Calculated properties

HISS gives defect complex of an oxygen vacancy and an added hydrogen atom near the a-Al₂O₃/a-SiO₂ heterointerface (1.2 Å into the amorphous Al2O3 from interface 2) (remark: one site in one model; shallow levels aren't counted; the passivant doesn't stay bonded at the defect; includes a wider rearrangement of the stack) a stable charge state q at E_F = E_V (amorphous Al₂O₃) of 3 e and a q at E_F = E_CBM of amorphous Al₂O₃ of -1 e.